Calculated properties

stepped Si(001)-(2×1) with rebonded SB steps, H-terminated except at the reaction site, reaction GeCl4(g) → GeCl3* + Cl* (dissociative adsorption) at two neighbouring rebonded atoms at a step's foot (bare Si and bare Si), surface cell area 4.73 nm² by r2SCAN+rVV10 → TS distance between the Ge and Si atoms that become bonded 3.10 angstrom, TS distance between the Cl and Si atoms that become bonded 3.53 angstrom, d(Ge–Cl) at the TS (bond cleaved) 2.15 angstrom, lower bound on the TS imaginary frequency 42 cm-1